First-principles data

crystal & space group & method & result \\
\hline
BaS$_3$SeSnSr$_2$ & Cm & r²SCAN+rVV10 & mass per unit volume 4.33 g/cm3; E$_{coh}$ per atom 4.62 eV atom⁻¹ \\
Ca$_2$O$_7$V$_2$ & Pnma & r²SCAN+U & net magnetic moment μ 0.00 μ_B/atom \\